First-principles data

Al$_4$InN$_6$Sc in #156 / PBEsol / cell volume per atom 11.9 Å^3/atom